When the reaction O-H* + Ru(EtCp)2 → O-Ru(EtCp)* + EtCpH (Ru(EtCp)2 = bis(ethylcyclopentadienyl)ruthenium) at a full inhibitor layer of tris(dimethylamino)(methyl)silane (bound by SiMe(NMe2)3 + H* → SiC5H15N2* + C2H7N; 0.7 per nm²) on SiOCH, modeled as methylated amorphous SiO₂ with 2.8 Si-CH₃ and 1.4 OH per nm² (1.45 nm² cell, gas at 10 Pa) is calculated with transition-state theory on r²SCAN+rVV10 (remark: not checked against measurements; one patch of a glass that a learned potential made; the slab may have a lower form; with estimated vibrations), the 250 °C desorption rate constant of the gaseous product, as log10(k/s⁻¹) is 5.8 and the base-10 logarithm of the reactive sticking coefficient, 250 °C is -23.7. We ran transition-state theory on optB88-vdW//r²SCAN+rVV10 on the reaction Cl* + B2H6 → H* + B2H5Cl on Si(100)-(2×1), with one Cl on each dimer atom (1.18 nm² cell, gas at 10 Pa) (remark: not checked against measurements) and found that its 250 °C desorption rate constant of the gaseous product, as log10(k/s⁻¹) is 12.8. We ran transition-state theory on r²SCAN+rVV10 on the reaction N-H* + WF6 → N-WF5* + HF at a full inhibitor layer of acetic acid (bound by AcOH + NH2* → C2H3O2* + NH3; 4.3 per nm²), less one molecule per cell, on amorphous Si3N4 with 4.3 NH2 and 4.3 NH per nm² (1.16 nm² cell, gas at 10 Pa) (remark: not checked against measurements; its edge-sharing tetrahedra may be unusually reactive; one patch of a glass that a learned potential made; the slab has a lower form; with estimated vibrations) and found that its 400 °C desorption rate constant of the gaseous product, as log10(k/s⁻¹) is 10.7 and its base-10 logarithm of the reactive sticking coefficient, 400 °C is -7.3.